Calculated properties

Formula  Case  Method  Remark  Core-level Al 2p3/2 binding energy (from the vacuum level, calibrated to one measured line) [eV]
amorphous Al2O3 bearing 7.2 fluorine atoms per square nanometer  surface Al atom (bonded to 4 O and 2 F; 2.7 Å below the surface's top heavy atom)  PBEsol ΔSCF on r²SCAN+rVV10 geometries  its lab check passed, but had no case like this; one small patch, and a learned potential made the glass; the surface is metastable, as it has a lower form; its calibration, in a metal, may not carry over  81.63